## tungsten sulfoselenide (WSeS), sheet
WC results
remark: doubtful: it includes the strain energy of another functional's geometry
alloy formation energy referenced to the corresponding WSe2 and WS2 sheets: -1.68 meV per atom

## W3SeS5, sheet
PBEsol results
remark: doubtful: the cell and its end members may not have kept one structure
alloy formation energy referenced to the corresponding WSe2 and WS2 sheets: 0.009 meV per atom

## W3Se5S, sheet
PET-OMAD-S+D3(BJ) (machine-learned potential) results
remark: doubtful: the cell and its end members may not have kept one structure
alloy formation energy referenced to the corresponding WSe2 and WS2 sheets: -0.972 meV per atom